Calculated properties

Compound & Space group & Case & Theory & Remark & Equilibrium activation energy of diffusion by Ni vacancies, from its most stable site (Ni-rich) [eV] & Equilibrium activation energy of diffusion by Ni vacancies, from its most stable site (Si-rich) [eV] \\
\hline
Ni2Si & Pnma & Sn dissolved, rich limits set by the pure elements or spontaneous vacancies, ignoring other compounds & PBEsol on r2SCAN geometries & the same calculation in r2SCAN missed its lab check; this route is in doubt & 5.71 & 1.96 \\